Task: estimate the PET-OMat-S (machine-learned potential) result for AuInS2 [Pna21].
Answer: modulus of rigidity (Hill average) 12.45 GPa, aggregate Young's modulus Y (VRH) 30.66 GPa, polycrystalline Poisson's ratio ν (Hill average) 0.231, longitudinal wave velocity of the polycrystalline aggregate 2.454 km s⁻¹, polycrystalline shear wave velocity 1.451 km s⁻¹ and Debye temperature Θ_D from the average sound velocity 160.7 K

Task: estimate the r2SCAN meta-GGA result for Hf3NbC2N2 [R3m] (at the lattice parameters of Ti3NbC2N2).
Answer: DOS near E_F (about ±0.2 eV) 0.234 states/eV per atom

Q: What does DFT (PBEsol) give for TaNbW2Si4C8 [Cm]?
A: The DOS near E_F (about ±0.4 eV) is 0.336 states/eV per atom.

Q: What does r2SCAN meta-GGA give for PbHf2ZrO7 [P21/m]?
A: The electron effective mass m* is 0.92 m0.

Task: estimate the MACE-MPA-0 (machine-learned potential) result for CaHfS3 [R-3].
Answer: lowest optical phonon frequency at Γ (imaginary shown as negative) 63.60 cm-1

Q: What does optB88-vdW give for YGaCl6 [R-3]?
A: The electron effective mass m* is 0.94 m0.

Task: estimate the r2SCAN meta-GGA result for HfZr4N5 [I4/mmm] (ε_biax = -2.4% in the (001) plane).
Answer: volume per atom 12 Å³/atom

Q: What does HSE06 hybrid DFT give for Sr2CN2H2 [P-3m1]?
A: The ΔH_f is -0.8 eV/atom.